Relaxed structures from a DFT study of Mo substituting for Ru at the coincidence interface of RuAl(110) with Ta-terminated WC-type TaN(0001)

They can include metastable forms and reference structures, such as a clean host or a free molecule. Learned potentials proposed many of the starting structures, and made any amorphous part.

A slab (Al72MoN60Ru71Ta80), relaxed in r2SCAN with the first 64 atoms held:
284
Lattice="5.9655 8.4365 0 -11.931 8.4365 0 0 0 34.61" pbc="T T F"
N -7.121 5.087 13.635
N -4.138 9.305 13.635
N 0.288 2.91 13.717
N -2.124 4.574 13.695
N 0.577 5.854 13.723
N -4.454 6.329 13.667
N -9.497 6.762 13.686
N 3.271 7.128 13.717
N -1.829 7.568 13.686
N -6.803 8.029 13.68
N 0.858 8.792 13.695
N -9.223 9.69 13.701
N 3.56 10.072 13.723
N -1.472 10.547 13.667
N -6.514 10.981 13.686
N 1.154 11.786 13.686
N -3.82 12.247 13.68
N -8.938 12.615 13.714
N -6.24 13.908 13.701
N -5.955 16.833 13.714
Ta -5.48 4.962 15.148
Ta -7.744 6.663 15.117
Ta -5.074 7.925 15.134
Ta -2.498 9.18 15.148
Ta -4.761 10.881 15.117
Ta -2.091 12.143 15.134
Ta -0.699 1.495 15.214
Ta -3.192 3.158 15.166
Ta -0.463 4.375 15.161
Ta 2.284 5.713 15.214
Ta -2.798 6.119 15.161
Ta -0.21 7.376 15.166
Ta -10.173 8.265 15.16
Ta 2.52 8.593 15.161
Ta -7.499 9.578 15.185
Ta 0.185 10.337 15.161
Ta -9.926 11.238 15.174
Ta -7.19 12.484 15.16
Ta -4.517 13.796 15.185
Ta -6.944 15.456 15.174
Ru -2.602 7.623 17.318
Ru 0.381 11.841 17.318
Ru 0.407 3.446 17.375
Ru -8.766 7.546 17.354
Ru -5.931 7.513 17.41
Ru 3.39 7.664 17.375
Ru -2.948 11.731 17.41
Ru -5.783 11.764 17.354
Ru -8.652 11.877 17.371
Ru -5.669 16.095 17.371
Ru -2.416 3.528 17.461
Ru 0.566 7.746 17.461
Al -7.264 5.331 17.554
Al -4.137 5.532 17.618
Al -1.043 5.674 17.604
Al -4.282 9.549 17.554
Al -10.13 9.738 17.606
Al -1.155 9.75 17.618
Al 1.939 9.892 17.604
Al -7.148 13.956 17.606
Al -1.139 1.342 17.839
Al 1.844 5.56 17.839
Al -7.227 9.692 17.823
Al -4.244 13.91 17.823
Mo 0.27 2.88 4.602
Ta -0.692 1.522 6.532
Ta -3.042 3.206 6.503
Ta -0.389 4.464 6.519
Ta -5.451 4.895 6.499
Ta 2.271 5.712 6.514
Ta -2.79 6.171 6.503
Ta -7.854 6.599 6.5
Ta -0.091 7.442 6.508
Ta -5.162 7.856 6.497
Ta -10.249 8.309 6.504
Ta 2.573 8.675 6.514
Ta -2.476 9.12 6.499
Ta -7.537 9.535 6.504
Ta 0.214 10.391 6.506
Ta -4.863 10.812 6.5
Ta -9.949 11.227 6.52
Ta -2.175 12.08 6.498
Ta -7.239 12.503 6.51
Ta -4.561 13.774 6.508
Ta -6.965 15.423 6.514
N 0.302 2.927 8.003
N -2.11 4.604 7.993
N 0.625 5.898 8
N -4.464 6.309 7.968
N 3.285 7.146 7.979
N -1.783 7.574 7.973
N -6.85 8.002 7.969
N 0.9 8.832 7.98
N -4.165 9.265 7.966
N -9.239 9.654 7.994
N 3.556 10.107 8.001
N -1.481 10.53 7.966
N -6.55 10.952 7.974
N 1.198 11.789 7.963
N -3.865 12.222 7.967
N -8.932 12.661 8
N -1.183 13.483 7.963
N -6.257 13.901 7.982
N -3.57 15.168 7.964
N -5.942 16.828 8.001
Ta -0.693 1.521 9.407
Ta -3.081 3.21 9.389
Ta -0.394 4.476 9.4
Ta -5.458 4.906 9.372
Ta 2.295 5.746 9.401
Ta -2.775 6.164 9.381
Ta -7.84 6.598 9.372
Ta -0.092 7.428 9.39
Ta -5.157 7.863 9.371
Ta -10.23 8.277 9.39
Ta 2.591 8.695 9.395
Ta -2.473 9.124 9.373
Ta -7.546 9.55 9.383
Ta 0.207 10.385 9.38
Ta -4.858 10.818 9.373
Ta -9.933 11.229 9.401
Ta -2.174 12.082 9.371
Ta -7.249 12.5 9.391
Ta -4.561 13.768 9.383
Ta -6.951 15.45 9.396
N 0.299 2.922 10.848
N -2.088 4.61 10.837
N -7.143 5.055 10.81
N 0.6 5.874 10.846
N -4.463 6.314 10.816
N 3.282 7.14 10.848
N -1.785 7.571 10.826
N -6.844 8.013 10.819
N 0.895 8.829 10.834
N -4.16 9.273 10.811
N -9.231 9.686 10.841
N 3.58 10.091 10.847
N -1.48 10.532 10.816
N -6.55 10.956 10.829
N 1.197 11.788 10.825
N -3.861 12.232 10.819
N -8.942 12.636 10.848
N -6.248 13.905 10.838
N -3.567 15.174 10.828
N -5.96 16.851 10.848
Ta -7.831 6.614 12.249
Ta -5.145 7.876 12.25
Ta -4.848 10.832 12.249
Ta -2.163 12.094 12.25
Ta -0.701 1.511 12.303
Ta -3.09 3.195 12.278
Ta -0.406 4.463 12.285
Ta -5.453 4.913 12.255
Ta 2.282 5.73 12.303
Ta -2.782 6.159 12.267
Ta -0.108 7.413 12.277
Ta -10.227 8.287 12.277
Ta 2.577 8.681 12.285
Ta -2.47 9.131 12.256
Ta -7.533 9.563 12.28
Ta 0.201 10.377 12.266
Ta -9.937 11.224 12.285
Ta -7.244 12.505 12.277
Ta -4.55 13.781 12.279
Ta -6.955 15.442 12.285
Al -4.139 3.451 19.611
Ru -5.681 5.506 19.606
Ru -2.643 5.546 19.638
Al -4.178 7.594 19.601
Al -1.154 7.669 19.612
Ru -2.698 9.723 19.608
Ru 0.341 9.764 19.635
Al -1.192 11.813 19.601
Ru 0.362 1.299 19.727
Al -1.115 3.431 19.715
Al 1.817 3.44 19.676
Ru 3.345 5.517 19.729
Ru 0.318 5.558 19.703
Al -10.143 7.585 19.671
Al -7.211 7.597 19.699
Al 1.869 7.649 19.714
Al 4.8 7.66 19.677
Ru -8.697 9.726 19.715
Ru -5.66 9.684 19.664
Ru 3.301 9.776 19.702
Al -7.159 11.802 19.671
Al -4.23 11.816 19.699
Ru -5.716 13.943 19.716
Ru -2.677 13.902 19.666
Ru -2.671 7.628 21.741
Al -1.181 9.738 21.745
Ru 0.314 11.846 21.742
Al -1.164 1.313 21.811
Ru -2.673 3.421 21.772
Ru 0.328 3.425 21.8
Al -7.134 5.503 21.783
Al -4.175 5.519 21.75
Al -1.181 5.531 21.796
Al 1.819 5.533 21.813
Ru -8.649 7.605 21.791
Ru -5.654 7.612 21.764
Ru 0.312 7.642 21.773
Ru 3.311 7.641 21.798
Al -10.131 9.73 21.85
Al -7.149 9.715 21.794
Al -4.163 9.72 21.779
Al 1.794 9.747 21.799
Ru -8.638 11.837 21.791
Ru -5.667 11.82 21.792
Ru -2.669 11.832 21.763
Al -4.174 13.932 21.79
Ru -5.654 16.054 21.793
Al -7.149 13.946 21.853
Ru 0.308 1.301 23.925
Al -4.174 3.412 23.878
Al -1.178 3.414 23.886
Al 1.812 3.404 23.904
Ru -5.649 5.514 23.917
Ru -2.677 5.518 23.882
Ru 0.32 5.522 23.907
Ru 3.291 5.519 23.934
Al -10.133 7.622 23.9
Al -7.139 7.61 23.891
Al -4.163 7.622 23.874
Al -1.183 7.626 23.869
Al 1.805 7.635 23.887
Al 4.79 7.627 23.904
Ru -8.628 9.726 23.916
Ru -5.657 9.726 23.901
Ru -2.665 9.733 23.882
Ru 0.304 9.735 23.893
Ru 3.294 9.742 23.902
Al -7.151 11.838 23.9
Al -4.163 11.831 23.882
Al -1.17 11.848 23.875
Ru -5.652 13.946 23.921
Ru -2.677 13.943 23.889
Al -1.186 1.299 26.012
Ru -2.67 3.417 25.976
Ru 0.313 3.408 25.991
Al -7.16 5.512 25.987
Al -4.149 5.515 25.989
Al -1.174 5.519 25.984
Al 1.798 5.518 26.034
Ru -8.638 7.613 25.986
Ru -5.655 7.614 26.034
Ru -2.672 7.617 25.97
Ru 0.314 7.632 25.976
Ru 3.296 7.626 25.994
Al -10.124 9.731 26.015
Al -7.157 9.734 26.015
Al -4.148 9.735 25.999
Al -1.194 9.728 26.001
Al 1.818 9.731 26.002
Ru -8.639 11.842 26.001
Ru -5.657 11.834 25.985
Ru -2.668 11.844 25.974
Ru 0.315 11.847 26.029
Al -7.142 13.948 26.037
Al -4.166 13.946 25.998
Ru -5.656 16.061 25.998
Ru 0.309 1.293 28.104
Al -4.093 3.364 28.052
Al -1.179 3.38 28.066
Al 1.787 3.422 28.085
Ru -2.635 5.521 28.063
Ru 0.285 5.519 28.105
Ru 3.292 5.512 28.122
Al -10.129 7.644 28.075
Al 1.79 7.616 28.075
Al 4.796 7.6 28.085
Al -7.213 7.663 28.058
Al -4.109 7.654 28.051
Al -1.164 7.659 28.061
Ru -5.66 9.699 28.089
Ru -2.671 9.73 28.107
Ru 3.309 9.705 28.108
Ru -8.653 9.756 28.114
Ru 0.323 9.762 28.084
Al -7.134 11.846 28.083
Al -4.175 11.805 28.064
Al -1.227 11.806 28.052
Ru -5.629 13.943 28.112
Ru -2.701 13.939 28.07

A slab (Al72MoN60Ru71Ta80), relaxed in r2SCAN with the first 64 atoms held:
284
Lattice="5.9655 8.4365 0 -11.931 8.4365 0 0 0 34.61" pbc="T T F"
N -7.121 5.087 13.635
N -4.138 9.305 13.635
N 0.288 2.91 13.717
N -2.124 4.574 13.695
N 0.577 5.854 13.723
N -4.454 6.329 13.667
N -9.497 6.762 13.686
N 3.271 7.128 13.717
N -1.829 7.568 13.686
N -6.803 8.029 13.68
N 0.858 8.792 13.695
N -9.223 9.69 13.701
N 3.56 10.072 13.723
N -1.472 10.547 13.667
N -6.514 10.981 13.686
N 1.154 11.786 13.686
N -3.82 12.247 13.68
N -8.938 12.615 13.714
N -6.24 13.908 13.701
N -5.955 16.833 13.714
Ta -5.48 4.962 15.148
Ta -7.744 6.663 15.117
Ta -5.074 7.925 15.134
Ta -2.498 9.18 15.148
Ta -4.761 10.881 15.117
Ta -2.091 12.143 15.134
Ta -0.699 1.495 15.214
Ta -3.192 3.158 15.166
Ta -0.463 4.375 15.161
Ta 2.284 5.713 15.214
Ta -2.798 6.119 15.161
Ta -0.21 7.376 15.166
Ta -10.173 8.265 15.16
Ta 2.52 8.593 15.161
Ta -7.499 9.578 15.185
Ta 0.185 10.337 15.161
Ta -9.926 11.238 15.174
Ta -7.19 12.484 15.16
Ta -4.517 13.796 15.185
Ta -6.944 15.456 15.174
Ru -2.602 7.623 17.318
Ru 0.381 11.841 17.318
Ru 0.407 3.446 17.375
Ru -8.766 7.546 17.354
Ru -5.931 7.513 17.41
Ru 3.39 7.664 17.375
Ru -2.948 11.731 17.41
Ru -5.783 11.764 17.354
Ru -8.652 11.877 17.371
Ru -5.669 16.095 17.371
Ru -2.416 3.528 17.461
Ru 0.566 7.746 17.461
Al -7.264 5.331 17.554
Al -4.137 5.532 17.618
Al -1.043 5.674 17.604
Al -4.282 9.549 17.554
Al -10.13 9.738 17.606
Al -1.155 9.75 17.618
Al 1.939 9.892 17.604
Al -7.148 13.956 17.606
Al -1.139 1.342 17.839
Al 1.844 5.56 17.839
Al -7.227 9.692 17.823
Al -4.244 13.91 17.823
Mo -6.141 6.468 4.621
Ta -0.689 1.526 6.517
Ta -3.068 3.2 6.515
Ta -0.389 4.479 6.52
Ta -5.446 4.878 6.517
Ta 2.292 5.741 6.523
Ta -2.753 6.157 6.479
Ta -7.872 6.597 6.517
Ta -0.092 7.419 6.513
Ta -5.148 7.875 6.516
Ta -10.245 8.282 6.516
Ta 2.594 8.688 6.522
Ta -2.475 9.124 6.5
Ta -7.563 9.565 6.481
Ta 0.218 10.375 6.504
Ta -4.86 10.813 6.501
Ta -9.934 11.232 6.521
Ta -2.193 12.055 6.477
Ta -7.26 12.494 6.514
Ta -4.576 13.771 6.505
Ta -6.96 15.448 6.523
N 0.302 2.927 7.989
N -2.077 4.613 7.976
N 0.604 5.878 7.99
N -4.463 6.306 7.957
N 3.285 7.145 7.992
N -1.776 7.568 7.969
N -6.854 8.002 7.958
N 0.903 8.828 7.981
N -4.138 9.304 7.989
N -9.243 9.688 7.978
N 3.589 10.095 7.989
N -1.479 10.525 7.963
N -6.558 10.957 7.97
N 1.221 11.746 7.998
N -3.871 12.221 7.964
N -8.945 12.635 7.99
N -1.183 13.484 7.955
N -6.262 13.903 7.983
N -3.617 15.175 7.999
N -5.964 16.855 7.989
Ta -0.691 1.524 9.401
Ta -3.072 3.205 9.393
Ta -0.392 4.474 9.397
Ta -5.454 4.899 9.377
Ta 2.291 5.741 9.402
Ta -2.776 6.166 9.374
Ta -7.848 6.6 9.377
Ta -0.092 7.425 9.391
Ta -5.153 7.868 9.374
Ta -10.237 8.284 9.393
Ta 2.591 8.689 9.398
Ta -2.469 9.127 9.376
Ta -7.545 9.549 9.377
Ta 0.211 10.38 9.383
Ta -4.857 10.823 9.376
Ta -9.936 11.23 9.398
Ta -2.171 12.086 9.366
Ta -7.252 12.5 9.391
Ta -4.567 13.77 9.385
Ta -6.956 15.448 9.399
N 0.299 2.922 10.847
N -2.086 4.611 10.834
N -7.143 5.054 10.809
N 0.6 5.872 10.845
N -4.461 6.313 10.814
N 3.281 7.139 10.849
N -1.785 7.568 10.825
N -6.845 8.014 10.816
N 0.896 8.826 10.835
N -4.158 9.275 10.812
N -9.231 9.688 10.837
N 3.583 10.09 10.845
N -1.479 10.533 10.816
N -6.552 10.956 10.827
N 1.2 11.785 10.827
N -3.86 12.232 10.819
N -8.944 12.635 10.846
N -6.251 13.906 10.838
N -3.571 15.175 10.829
N -5.961 16.854 10.846
Ta -7.831 6.614 12.249
Ta -5.145 7.876 12.249
Ta -4.848 10.832 12.25
Ta -2.163 12.094 12.249
Ta -0.7 1.511 12.304
Ta -3.09 3.194 12.278
Ta -0.406 4.463 12.286
Ta -5.453 4.913 12.255
Ta 2.282 5.729 12.304
Ta -2.781 6.159 12.265
Ta -0.108 7.412 12.278
Ta -10.227 8.288 12.278
Ta 2.577 8.68 12.287
Ta -2.47 9.131 12.256
Ta -7.533 9.563 12.278
Ta 0.201 10.376 12.268
Ta -9.938 11.224 12.286
Ta -7.245 12.505 12.277
Ta -4.551 13.781 12.281
Ta -6.955 15.442 12.287
Al -4.139 3.452 19.611
Ru -5.681 5.507 19.606
Ru -2.643 5.547 19.638
Al -4.178 7.595 19.602
Al -1.154 7.67 19.612
Ru -2.698 9.724 19.608
Ru 0.341 9.765 19.635
Al -1.192 11.813 19.601
Ru 0.362 1.301 19.727
Al -1.114 3.432 19.715
Al 1.817 3.441 19.677
Ru 3.345 5.518 19.729
Ru 0.318 5.559 19.703
Al -10.143 7.586 19.671
Al -7.211 7.598 19.7
Al 1.869 7.65 19.714
Al 4.8 7.661 19.677
Ru -8.697 9.727 19.715
Ru -5.66 9.685 19.664
Ru 3.301 9.777 19.702
Al -7.159 11.803 19.671
Al -4.23 11.817 19.7
Ru -5.716 13.945 19.716
Ru -2.677 13.903 19.666
Ru -2.671 7.63 21.741
Al -1.18 9.74 21.745
Ru 0.314 11.848 21.742
Al -1.164 1.315 21.811
Ru -2.673 3.423 21.772
Ru 0.328 3.426 21.8
Al -7.134 5.505 21.783
Al -4.175 5.521 21.75
Al -1.181 5.532 21.796
Al 1.819 5.535 21.813
Ru -8.649 7.607 21.791
Ru -5.654 7.614 21.764
Ru 0.312 7.644 21.773
Ru 3.311 7.643 21.798
Al -10.131 9.732 21.85
Al -7.149 9.717 21.794
Al -4.163 9.722 21.779
Al 1.794 9.749 21.799
Ru -8.638 11.839 21.791
Ru -5.667 11.822 21.792
Ru -2.669 11.833 21.764
Al -4.174 13.934 21.79
Ru -5.654 16.055 21.793
Al -7.149 13.948 21.853
Ru 0.308 1.304 23.925
Al -4.174 3.415 23.878
Al -1.178 3.417 23.886
Al 1.812 3.407 23.904
Ru -5.649 5.517 23.917
Ru -2.677 5.521 23.882
Ru 0.32 5.525 23.907
Ru 3.291 5.522 23.934
Al -10.133 7.625 23.9
Al -7.139 7.613 23.891
Al -4.163 7.625 23.874
Al -1.183 7.629 23.869
Al 1.805 7.638 23.887
Al 4.79 7.63 23.904
Ru -8.628 9.729 23.916
Ru -5.657 9.729 23.901
Ru -2.665 9.736 23.882
Ru 0.304 9.738 23.893
Ru 3.295 9.745 23.902
Al -7.151 11.841 23.9
Al -4.163 11.834 23.882
Al -1.17 11.851 23.875
Ru -5.652 13.949 23.922
Ru -2.677 13.946 23.889
Al -1.186 1.303 26.012
Ru -2.67 3.42 25.976
Ru 0.313 3.411 25.991
Al -7.16 5.515 25.987
Al -4.149 5.518 25.99
Al -1.174 5.522 25.985
Al 1.798 5.522 26.034
Ru -8.638 7.616 25.986
Ru -5.655 7.618 26.034
Ru -2.672 7.62 25.97
Ru 0.314 7.635 25.976
Ru 3.296 7.629 25.994
Al -10.124 9.734 26.015
Al -7.157 9.737 26.015
Al -4.148 9.739 25.999
Al -1.194 9.731 26.001
Al 1.818 9.734 26.002
Ru -8.639 11.846 26.001
Ru -5.657 11.837 25.986
Ru -2.668 11.848 25.974
Ru 0.315 11.849 26.029
Al -4.166 13.949 25.998
Al -7.142 13.951 26.037
Ru -5.656 16.064 25.998
Ru 0.309 1.298 28.104
Al -4.093 3.369 28.052
Al -1.179 3.385 28.067
Al 1.787 3.426 28.085
Ru -2.635 5.526 28.063
Ru 0.286 5.523 28.105
Ru 3.291 5.517 28.122
Al -10.13 7.648 28.075
Al 1.79 7.62 28.075
Al 4.796 7.604 28.085
Al -7.213 7.667 28.058
Al -4.109 7.658 28.051
Al -1.164 7.663 28.061
Ru -5.66 9.704 28.09
Ru -2.671 9.735 28.107
Ru 3.309 9.71 28.108
Ru -8.653 9.761 28.114
Ru 0.323 9.767 28.084
Al -4.175 11.81 28.065
Al -1.227 11.811 28.053
Al -7.134 11.85 28.083
Ru -5.629 13.947 28.112
Ru -2.701 13.943 28.07
